Task: estimate the DFT (r2SCAN) result for TiNbPd in P-3m1.
Answer: 450 nm reflectance 62 %, 550 nm reflectance 67 %, 633 nm reflectance 67 % and 650 nm reflectance 68 %

Q: What does DFT (r2SCAN) give for PdTi4S8 in F-43m?
A: The Bader volume averaged over Pd sites is 19.6 Å3, the Bader volume averaged over Ti sites is 9.0 Å3 and the Bader volume averaged over S sites is 24.5 Å3.

Q: What does r2SCAN+rVV10 give for Ca4NTe2 in I4/mmm?
A: The width of the hyperbolic region is 0.02 eV and the average interband ε₂ between 800 and 2500 nm is 6.2.

Task: estimate the r2SCAN+rVV10 result for SmDyBr3 in C2/m.
Answer: hole effective mass along [010] 1.4 m_e and hole mass along the a-axis 3.1 m_e

Q: What does DFT (r2SCAN) give for LaAg2Al4 in Cmmm?
A: The 3p-projected electron count per Al site in the occupied bands is 2.2 and the occupied Al 3p band center relative to the Fermi level is -3.67 eV.

Task: estimate the DFT (r2SCAN) result for Y3RhAl3Sn2 in P-62m.
Answer: imaginary part of the dielectric constant due to interband transitions at 3 eV 16 and imaginary part of the dielectric constant due to interband transitions at 5 eV 8.5

Task: estimate the r2SCAN+rVV10 shifted to the HSE06 gap result for Cs3CeSc2Te6 in C2/m.
Answer: refractive index at 589 nm normal to the ab plane 2.50, index of refraction at 589 nm along a principal axis tilted 14° from b 2.70 and n (λ = 589 nm, E at 14° to a) 2.70

Task: estimate the DFT (r2SCAN) result for Ni8AlP2 in Immm.
Answer: unscreened plasma frequency 3.50 eV, root mean square (RMS) electron velocity on the Fermi surface 3.11 ×10⁵ m/s, electrical resistivity times electron MFP 13.6 ×10⁻¹⁶ Ω m², minimum plasma frequency 2.84 eV, max. plasma freq. 4.24 eV and ρ × λ (best axis) 9.80 ×10⁻¹⁶ Ω m²